DFT results

crystal & case & functional & remark & result \\
\hline
a-InGaZnO (In:Ga:Zn = 1:2:1) with one O atom replaced by F & first shell of the O site before the defect is introduced: Ga at 1.86 Å, In at 2.06 and 2.16 Å & HISS & a learned potential made the glass; not checked against measurements; one site in one model; may include the glass's own relaxation; the ion has left its site, so it's more like an interstitial near a neutral vacancy & Ec − ε(1+/1−) 0.03 eV \\
interstitial O in amorphous In-Ga-Zn oxide (In:Ga:Zn = 4:2:3) & at a site where it rests at charge 0 as a peroxide ion, with O bonded to Ga at 1.92 Å, Zn at 2.08 Å, and O bonded to Zn at 1.94 Å, Zn at 1.99 Å & HISS & a learned potential made the glass; not checked against measurements, and a related check on crystals missed; a single hole may be bound too weakly; one site in one model & Ec − ε(0/1−) 0.83 eV; Ec − ε(1−/2−) 1.67 eV; ε(0/1−) − Ev 2.36 eV; ε(1−/2−) − Ev 1.52 eV \\
substitutional fluorine impurity (F_O) in an amorphous oxide of Ga and Zn in the atomic ratio 2:1 & O site originally coordinated by three Ga atoms at 1.89, 1.93 and 1.96 Å & DD-PBE0 & a learned potential made the glass; not checked against measurements; one site in one model; includes a lasting rearrangement of the glass & Ec − ε(1+/1−) 0.55 eV \\
oxygen interstitial defect in a-In-Ga-O, In/Ga = 3/1 & where, in charge state 0, a peroxide bond joins an O lying 2.11 and 2.13 Å from two In atoms to an O lying 2.12 Å from In and 2.14 Å from Ga & HISS & a learned potential made the glass; not checked against measurements, and a related check on crystals missed; one site in one model; includes a lasting rearrangement of the glass & Ec − ε(0/2−) 1.03 eV; ε(0/2−) − Ev 2.16 eV \\
interstitial O in amorphous In-Ga-Zn oxide (In:Ga:Zn = 4:1:1) & at a site where it rests at charge 0 as a peroxide ion, with O bonded to In at 2.22 Å, In at 2.30 Å, In at 2.30 Å, and O bonded to In at 2.16 Å, In at 2.17 Å & r2SCAN & a learned potential made the glass; not checked against measurements, and a related check on crystals missed; the RPA puts such levels lower in energy; one site in one model; includes a lasting rearrangement of the glass & Ec − ε(0/2−) 0.35 eV \\
fluorine-on-oxygen substitutional defect in InGaZnO4 (amorphous, 270 K/ps cooling) & O site, original bond lengths 1.84 Å (Ga), 2.05 Å (Zn), 2.14 Å (In), 2.18 Å (Zn) & HISS & a learned potential made the glass; not checked against measurements; one site in one model & Ec − ε(1+/1−) -0.55 eV \\
oxygen interstitial defect in a-Ga-Zn-O, Ga/Zn = 1/1 & site forming a peroxide in charge state 0, one O bonded to Ga (1.91 Å) and Zn (2.00 Å), the other to Ga (1.89 Å) and Zn (2.32 Å) & r2SCAN & a learned potential made the glass; not checked against measurements, and a related check on crystals missed; the RPA puts such levels lower in energy; one site in one model & Ec − ε(0/2−) 1.25 eV \\
a-InGaZnO (In:Ga:Zn = 2:2:1) with one O atom replaced by N & O site, d(O–In) = 2.12, 2.19, 2.25 Å and d(O–Zn) = 2.13 Å in the defect-free structure & DD-PBE0 & a learned potential made the glass; not checked against measurements, and a related check on crystals missed; a single hole may be bound too weakly; one site in one model & Ec − ε(1+/0) 0.95 eV; Ec − ε(0/1−) 1.53 eV; ε(1+/0) − Ev 2.44 eV; ε(0/1−) − Ev 1.86 eV \\
interstitial H in amorphous In-Ga-Zn oxide (In:Ga:Zn = 1:1:2) & mean over samples & HSE06 (relaxed in HSE06) & a learned potential made the glass; not checked against measurements; the RPA puts such levels lower in energy; some of its traps are shallow in r2SCAN, and may ionise in a larger cell & defect level +1/-1 below EC (positive = below the CBM), with each charge state at its minimum-energy site -0.45 eV \\
V_O in amorphous In-Zn-O (In:Zn = 1:2 at. ratio) & N = 156 atoms, sample 2 & r2SCAN & a learned potential made the glass; not checked against measurements; the RPA puts such levels lower in energy; corrected for the glass's own relaxation & defect level +2/0 below EC (positive = below the CBM), with each charge state at its minimum-energy site -0.64 eV \\
O on B's site beside Cl on N's site in free-standing monolayer h-BN & - & dielectric-dependent range-separated hybrid r2SCAN & the same atoms are lower as another defect; the conduction band edge is a weakly bound state; such values missed their lab check & Ec − ε(1+/0) 5.22 eV; Ec − ε(0/1−) 3.10 eV \\
oxygen interstitial defect in a-In-Zn-O, In/Zn = 1/1 & at a site where it rests at charge 0 as a peroxide ion, with O bonded to Zn at 2.08 Å, In at 2.18 Å, and O bonded to Zn at 1.96 Å, In at 2.19 Å, Zn at 2.36 Å & HSE06 & a learned potential made the glass; not checked against measurements, and a related check on crystals missed; the RPA puts such levels lower in energy; one site in one model & Ec − ε(0/2−) 0.67 eV \\
interstitial O in amorphous In-Zn oxide (In:Zn = 1:3) & at a site where it rests at charge 0 as a peroxide ion, with O bonded to Zn at 1.95 Å, In at 2.21 Å, and O bonded to Zn at 1.95 Å, Zn at 2.06 Å & HISS & a learned potential made the glass; not checked against measurements, and a related check on crystals missed; one site in one model; includes a lasting rearrangement of the glass & Ec − ε(0/2−) 0.80 eV; ε(0/2−) − Ev 2.17 eV \\
a-InGaZnO (In:Ga:Zn = 2:3:1) with one O atom replaced by F & O site coordinated by one Ga (1.86 Å), one Zn (2.05 Å) and two In (2.10, 2.30 Å) in the pristine host & HSE06 (relaxed in HSE06) & a learned potential made the glass; not checked against measurements; one site in one model & Ec − ε(1+/1−) -1.09 eV \\
interstitial hydrogen in amorphous indium gallium zinc oxide (In:Ga:Zn = 1:4:1) & N = 174 atoms, sample 4 & HSE06 (relaxed in HSE06) & a learned potential made the glass; not checked against measurements; the RPA puts such levels lower in energy & E_CBM − ε(+1/-1) for the lowest-energy site at each q (hydride only at q = -1) -0.79 eV; defect level +1/-1 below EC (positive = below the CBM), with each charge state at its minimum-energy site -0.31 eV \\
peroxide-type STH defect (q = +2) in a-InGaZnO (In/Ga/Zn = 2/1/1) & average for sites at the top of the valence band & HSE06 & a learned potential made the glass; not checked against measurements, and a related check on crystals missed & Ec − ε(2+/0) 1.38 eV; ε(2+/0) − Ev 0.93 eV \\
interstitial oxygen in amorphous indium gallium zinc oxide (In:Ga:Zn = 2:1:3) & where, in charge state 0, a peroxide bond joins an O lying 2.09 and 2.19 Å from two In atoms to an O lying 2.20 Å from In and 2.24 Å from Zn & HSE06 & a learned potential made the glass; not checked against measurements, and a related check on crystals missed; a single hole may be bound too weakly; one site in one model & Ec − ε(0/1−) 0.76 eV; Ec − ε(1−/2−) 1.08 eV; ε(0/1−) − Ev 1.50 eV; ε(1−/2−) − Ev 1.18 eV \\
interstitial oxygen in amorphous indium gallium zinc oxide (In:Ga:Zn = 5:1:3) & at a site where it rests at charge 0 as a peroxide ion, with O bonded to Ga at 1.92 Å, In at 2.46 Å, In at 2.61 Å, and O bonded to Zn at 2.11 Å, In at 2.15 Å & HSE06 & a learned potential made the glass; not checked against measurements, and a related check on crystals missed; the RPA puts such levels lower in energy; one site in one model & Ec − ε(0/2−) 0.76 eV \\
interstitial O2 in an amorphous In–Ga–Zn oxide with atomic ratio In:Ga:Zn = 2:1:2 & mean over sites beside voids & HSE06 (relaxed in HSE06) & a learned potential made the glass; not checked against measurements, and a related check on crystals missed & Ec − ε(0/2−) 0.43 eV; Ec − ε(0/1−) 0.58 eV; Ec − ε(1−/2−) 0.27 eV \\
oxygen interstitial defect in a-Ga-Zn-O, Ga/Zn = 5/1 & at a site where it rests at charge 0 as a peroxide ion, with O bonded to Ga at 1.82 Å, and O bonded to Zn at 1.92 Å, Ga at 1.92 Å & r2SCAN & a learned potential made the glass; not checked against measurements, and a related check on crystals missed; a single hole may be bound too weakly; one site in one model & Ec − ε(0/1−) 1.65 eV; Ec − ε(1−/2−) 1.45 eV; ε(0/1−) − Ev 0.61 eV; ε(1−/2−) − Ev 0.81 eV \\
holes self-trapped as a peroxide in the +2 charge state in amorphous indium gallium oxide (In:Ga atomic ratio 1:1) & on atoms up to a few Å from a valence-band-edge O atom initially bound to Ga at 1.87 Å and to In at 2.04 and 2.23 Å & DD-PBE0 & a learned potential made the glass; not checked against measurements, and a related check on crystals missed; one site in one model & Ec − ε(2+/0) 1.56 eV; ε(2+/0) − Ev 1.97 eV \\
a-In2O3:O_i & O_a–O_b peroxo species when q = 0, r(O_a–In) = 2.13, 2.32 Å, r(O_b–In) = 2.18, 2.20, 2.47 Å & HSE06 & a learned potential made the glass; not checked against measurements, and a related check on crystals missed; the RPA puts such levels lower in energy; one site in one model & Ec − ε(0/2−) 0.97 eV \\
substitutional nitrogen impurity (N_O) in an amorphous oxide of In and Ga in the atomic ratio 1:5 & in place of an O atom that was bonded to four Ga atoms at 1.89, 1.93, 2.06 and 2.28 Å & DD-PBE0 & a learned potential made the glass; not checked against measurements, and a related check on crystals missed; a single hole may be bound too weakly; one site in one model; includes a lasting rearrangement of the glass & Ec − ε(1+/0) 2.09 eV; ε(1+/0) − Ev 2.26 eV \\
interstitial O in amorphous In-Ga oxide (In:Ga = 1:2) & at a site where it rests at charge 0 as a peroxide ion, with O bonded to Ga at 1.97 Å, Ga at 1.99 Å, and O bonded to Ga at 2.13 Å, In at 2.23 Å & DD-PBE0 & a learned potential made the glass; not checked against measurements, and a related check on crystals missed; one site in one model & Ec − ε(0/2−) 1.43 eV; ε(0/2−) − Ev 2.57 eV \\